Computed values

compound & space group & system & method & remark & result \\
\hline
orthorhombic Zr3CN2 & Immm & - & revPBE & - & density of states within about 0.2 eV of the Fermi level 0.289 states/eV per atom \\
monoclinic Pt2Ni2GeSi3 & Pm & (010) plane strained biaxially by -2% & PBE & - & density of states within about 0.2 eV of the Fermi level 0.324 states/eV per atom; energy relative to the unstrained cell 7.310 meV/atom; mean in-plane stress, positive in tension -4.218 GPa \\
MoReSe4 & P-6m2 & - & rev-vdW-DF2 & - & density of states within about 0.2 eV of the Fermi level 0.592 states/eV per atom; spin polarisation near the Fermi level 9.71 %; largest spin moment on one atom 0.285 μB \\
trigonal MgAl2CGe & P3m1 & 3 GPa & PBEsol & - & density of states within about 0.2 eV of the Fermi level 0.199 states/eV per atom \\
cubic trizinc diantimonide & Pn-3m & - & PBE & doubtful & density of states within about 0.2 eV of the Fermi level 0.213 states/eV per atom \\
hexagonal CdIn2SnO6 & P-6m2 & at the lattice parameters of CdIn2GeO6 & r2SCAN+D3(BJ) & - & density of states within about 0.2 eV of the Fermi level 0.103 states/eV per atom \\
hexagonal ZrMoN2 & P-6m2 & (0001) plane strained biaxially by +0.75% & PBEsol & - & density of states within about 0.2 eV of the Fermi level 0.280 states/eV per atom; energy relative to the unstrained cell 1.908 meV/atom; mean in-plane stress, positive in tension 4.304 GPa \\
MnP-type VAs & Pnma & +3% biaxial strain in the (010) plane, other dimensions held & LDA & - & density of states within about 0.2 eV of the Fermi level 0.699 states/eV per atom \\